With HSE06, we obtain for a Mo substitutional on C (MoC) in Si2CN4 [Aea2, No. 41] a r_min(Mo–N), charge state q = +2 of 1.70 Å, a Mo off-site displacement, q = +2 of 1.19 Å, a r_min(Mo–N), charge state q = +1 of 1.72 Å, a Mo off-site displacement, q = +1 of 1.03 Å, a r_min(Mo–N), charge state q = 0 of 1.74 Å and a Mo off-site displacement, q = 0 of 1.22 Å.